{"formula": "Li5AsO", "sg": "Ama2", "xc": "r²SCAN+rVV10", "volume per atom [Å3/atom]": 12.3}
{"formula": "RuSbTe4", "sg": "P2/m", "case": "treated as non-magnetic", "xc": "r²SCAN+rVV10", "volume per atom [Å3/atom]": 28.1}